DFT results

high-temperature Ru2Ge3 by GGA-PBEsol -> theoretical band gap 0.34 eV; vs measured: band gap = 0.34 eV (tetragonal (high-temperature), high-temperature phase, from resistivity, resistivity vs temperature)